Computed values

[PET-OMat-S+D3(BJ) (machine-learned potential)] monoclinic BaScAgSe3 [P21/m, monoclinic]: G_Hill = 23.49 GPa, Young's modulus (Voigt–Reuss–Hill average) = 60.69 GPa, maximum phonon frequency at Γ (simulation cell) = 248.2 cm-1, polycrystalline Poisson's ratio ν (Hill average) = 0.292, speed of sound (longitudinal, polycrystalline) = 3.710 km s⁻¹, aggregate shear-wave velocity V_S = 2.011 km s⁻¹
[r2SCAN+SOC] Hf3Se [Cmcm], (010) surface, 10.2 Å film: electronic density of states near the Fermi level (within about 0.2 eV) = 0.930 states/eV per atom
[rMS-RPBEl] rhombohedral GaS (gallium monosulfide) [R-3m, rhombohedral], Ge_Ga defect, 1 in 14 (remark: doubtful: it includes the strain energy of another functional's geometry): energy of substitution = 2.0 eV
[GGA-PBEsol] tetragonal Ba7Bi3O2 [I4/mmm, tetragonal], Sn_Bi defect (9-fold site), 1 in 6: electronic density of states near the Fermi level (within about 0.4 eV) = 0.348 states/eV per atom
[HSE06 hybrid DFT] cubic CrMnRuAs [F-43m, cubic] (remark: doubtful: it includes the strain energy of another functional's geometry): formation energy from the elements = -0.2 eV/atom
[DD-RSH-CAM] monoclinic FrAsSe3 [P21, monoclinic], V_Fr (q = 0) defect, 30-atom cell: calculated gap between the highest occupied and lowest unoccupied levels = 0.000 eV
[GGA-PBEsol] Mn2Fe3Ni5 [P2/m], neutral Fe vacancy (next to 3 Fe, 1 Mn and 8 Ni), 30-atom cell (remark: doubtful): mean radial shift ⟨Δr⟩ of the defect's first neighbours (negative if inward) = -0.037 angstrom, maximum change in position of a host atom = 0.116 angstrom
[GGA-PBEsol] RuCoNiAl, (100) film, about 7 Å thick, with Ti for the outermost Al: nearest-neighbor distance averaged over all atoms = 2.453 angstrom, separation of the outermost nuclei along the surface normal = 5.525 angstrom, first-neighbor distance from a substitutional site to the film's host atoms = 2.456 angstrom
[r2SCAN meta-GGA] monoclinic HfTi5C3 [C2/m, monoclinic], V_Hf (q = 0) defect, 36-atom cell, from the pure elements: ΔE_f = 4.9 eV
[r2SCAN meta-GGA] tetragonal NiZnAs(001) [P4/nmm, tetragonal], 22.1 Å film: work function φ = 4.5 eV
[HSE06 hybrid DFT] Cs2ThI6, film with its surfaces parallel to the (111) planes, about 14 Å thick (on the ordered crystal's own axes), with Br for the outermost I: calculated lowest direct bandgap = 4.369 eV
[r2SCAN+D3(BJ)] polar orthorhombic hafnium(IV) oxide [Pca21, orthorhombic], H_O defect (4-fold site), 1 in 16: net magnetic moment of the simulation cell (spin only) = 1 μ_B, maximum spin magnetic moment on a single atom = 0.090 μ_B